Computed values

Cs2Sc3O2N2 (space group P21/m) was studied in r²SCAN+rVV10, where its density equals 2.85 g/cm³ and its cohesive energy equals 5.56 eV/atom.
Ba3NiRu2O9 (space group P63/mmc) was studied in r2SCAN, where its density equals 6.73 g/cm³, its energy above competing phases equals -63 meV/atom and its cohesive energy equals 5.34 eV/atom.
Within r2SCAN, BaLa2Co5NiSi6 (space group I-4m2) is found to have a density of 6.02 g/cm³, an energy above competing phases of 20 meV/atom, a cohesive energy of 5.00 eV/atom and a states at Fermi level of 0.48 per eV per atom.
Os4Ir5 (space group I4/mmm) was studied in r2SCAN, where its density equals 22.48 g/cm³, its energy above competing phases equals 37 meV/atom, its cohesive energy equals 7.54 eV/atom and its states at Fermi level equals 0.80 per eV per atom.
Within r2SCAN, KSc2Hf3B8O2 (space group P-3m1) is found to have a density of 7.47 g/cm³, an energy above competing phases of 80 meV/atom, a cohesive energy of 6.66 eV/atom and a states at Fermi level of 0.23 per eV per atom.
Within r2SCAN, Ag2CrO2 (space group P-3m1) is found to have a density of 7.64 g/cm³, an energy above competing phases of 8 meV/atom, a cohesive energy of 4.31 eV/atom and a states at Fermi level of 0.34 per eV per atom.
BeAl2SiO6 (space group Pna21) was studied in r2SCAN, where its density equals 3.85 g/cm³ and its cohesive energy equals 6.39 eV/atom.
RbMgBO3 (space group P213) was studied in r2SCAN, where its density equals 3.37 g/cm³, its energy above competing phases equals 2 meV/atom and its cohesive energy equals 5.47 eV/atom.
Within PBEsol, CaBe5 (space group P6/mmm) is found to have a density of 2.03 g/cm³, an energy above competing phases of 186 meV/atom and a states at Fermi level of 0.35 per eV per atom.
Li2Ta7C6N2 (space group P-3m1) was studied in r2SCAN, where its density equals 12.77 g/cm³, its energy above competing phases equals 37 meV/atom, its cohesive energy equals 7.46 eV/atom and its states at Fermi level equals 0.27 per eV per atom.
Ir3BeSi2 (space group P-3m1) was studied in r2SCAN, where its density equals 14.35 g/cm³, its energy above competing phases equals 239 meV/atom, its cohesive energy equals 6.25 eV/atom and its states at Fermi level equals 0.58 per eV per atom.
In the lab, MgGa2O4 (inverse spinel, Fd-3m) shows a density of 5.33 g/cm³. inverse spinel magnesium gallate (space group P4122) was studied in r2SCAN, where its density equals 5.34 g/cm³, its energy above competing phases equals -54 meV/atom and its cohesive energy equals 5.05 eV/atom.